Q: What does PBEsol at r²SCAN's lattice give for the Sn_Zn–S_O pair in wurtzite ZnO in P6₃mc (C3v-symmetric defect, net charge +2) (remark: further local modes may be missing)?
A: The mean S–Zn distance (defect S to 3 Zn neighbours) is 2.284 Å.